| formula | space group | lab value | functional | formation energy [eV per atom] |
|---|---|---|---|---|
| rock-salt yttrium(III) phosphide | Fm-3m, #225 | formation enthalpy -73.7 kcal/mol (NaCl type) | r2SCAN | -1.87 |
| monoclinic disulphur dinitride | P2_1/c, #14 | formation enthalpy 460 kJ/mol for S4N4 (monoclinic, 298 K) | rev-vdW-DF2 | 0.65 |
| hexagonal Y3CuSiS7 | P6_3, #173 | - | r2SCAN | -1.77 |
| Ag2HgSnTeSe3 | Cm | - | optB86b-vdW | -0.14 |
| Ba2Au17 | R-3m | - | r2SCAN | -0.31 |
| orthorhombic TlOH·H2O | Cmc2_1, #36 | - | rev-vdW-DF2 | -0.94 |
| monoclinic LaRuSi2 (lanthanum ruthenium silicide) | P2_1/m, #11 | - | r2SCAN | -0.88 |
| ScCoGe3 | Cmmm | - | r2SCAN | -0.38 |
| La5Rh15B4 | P4/mmm | - | r2SCAN | -0.67 |
| orthorhombic TiCuSi (titanium copper silicide) | Pnma, #62 | - | r2SCAN | -0.57 |
| B19 Mg0.5Cd0.5 | - | formation enthalpy -16.3 kJ/mol for MgCd (B19) | r2SCAN | -0.10 |
| tetragonal MnCoAl5 intermetallic | P4/mmm, #123 | - | r2SCAN | -0.28 |